| Crystal | Symmetry | Functional | Valence spin splitting [meV] | Valence spin splitting coefficient α [eV Å] | Conduction spin splitting [meV] | Conduction spin splitting coefficient α [eV Å] |
|---|---|---|---|---|---|---|
| Sr$_4$PSe$_2$Br | P2/m, No. 10 | r²SCAN+SOC | 0.00 | 0.00 | 0.00 | 0.00 |
| Cs4V2O3S4 | Pnma | r²SCAN+SOC | 0.00 | 0.00 | 0.00 | 0.00 |